DFT results

monoclinic ZrO2 (P21/c), Ga on Zr's site next to La on Zr's site, charge -1, spin 1/2, about C1 symmetry, nucleus: Zr with 7 O at 2.02 to 2.34 Å, 2.14 Å from the atom with the most spin; PBEsol on HSE06 geometries (remark: this charge is never the stable one; the isotropic part lacks core polarization); axial hyperfine parameter b of ⁹¹Zr (defined by A∥ = a + 2b): -1.12 MHz
HZO (Pc), F(O)–F(O) complex, polar orthorhombic phase, Hf and Zr in alternate (001) planes, charge -1, spin 1/2, on the O site with 1 Hf and 2 Zr at a mean 2.11 Å and the O site with 1 Hf and 2 Zr at a mean 2.11 Å, about C1 symmetry, nucleus: Zr with 5 O at 2.17 to 2.80 Å and 2 F at 2.20 to 2.32 Å, with the most spin; DD-PBE0 on HSE06 geometries (remark: hardly checked against measurements for such a metal; this charge is never the stable one; the orbital term is left out, and may be large; the isotropic part lacks core polarization); axial hyperfine parameter b of ⁹¹Zr (defined by A∥ = a + 2b): -13.2 MHz